DFT results

Compound & Case & Functional & Remark & Effective formation energy E_f,eff at T = 300 °C, referenced to the stoichiometric bulk [eV] \\
\hline
the Si adatom on Ni/Si-terminated fluorite NiSi2(331) & ideal cut, lowest-energy termination & RPBE & not checked against measurements; which defect holds an off-stoichiometry is unsure; this ideal face wouldn't be stable in equilibrium & 0.07 \\